Q: What does r2SCAN+rVV10 give for a C atom (in C2H9N2Si; bonded to 3 H and N; one of 2 alike) of the adsorbed product of the step O-SiH(NMe2)2* + NH3 → O-SiH(NH2)(NMe2)* + HNMe2 (earlier: SiH(NMe2)3 binds at O-H and loses NMe2 as HNMe2) on α-cristobalite SiO2(101) slab with single (Q3) silanols at a coverage of 4.9 nm⁻² (at a coverage of 0.61/nm²) (remark: the product may have lower forms)?
A: The shortest bond length C-H is 1.09 Å, the longest bond length C-H is 1.10 Å, the bond length C-N is 1.47 Å and the height above the adsorbate-free surface's top heavy atom is 1.6 Å.